Computed values

crystal & symmetry & case & functional & remark & result \\
\hline
iridium vacancy on the Ir/Si-terminated (010) face of IrSi in the MnP structure & - & bulk-truncated surface & PBEsol & the same calculation in r2SCAN missed its lab check on pure metals' adatoms; the perfect crystal would probably distort at 0 K; a lower path may exist; this ideal face wouldn't be stable in equilibrium; the crystal distorts easily, so it may depend on the cell; may not be converged with the cell's size & activation energy for diffusion along [100] (formation + migration), stoichiometric crystal at 300 °C 1.92 eV; diffusion activation energy Q = E_f + Em across [100], stoichiometric crystal at 300 °C 3.29 eV \\
NiSi2 & Fm-3m, #225 & native Ni interstitial & RPBE & the same calculation in r2SCAN missed its lab check on diffusion in compounds; which defect holds an off-stoichiometry is unsure & sum of defect formation energy and migration barrier, stoichiometric crystal at 300 °C 3.57 eV \\